crystal  space group  case  functional  mean nearest-neighbour (NN) spacing [Å]  film thickness (nucleus to nucleus) [Å]  shortest nearest-neighbor distance [Å]
ScTiO  P4/nmm  (110) surface, 6.6 Å film  DFT-r2SCAN  2.133  4.562  2.093